Calculated properties

At the r2SCAN level, Mo2Al3Si in C2, #5 shows a volume of 15 Å³/atom.

At the r2SCAN level, Zn17Ti15N32 in P1, #1 (remark: the magnetic order is undecided) shows a magnetic moment of 0.0 μB/atom.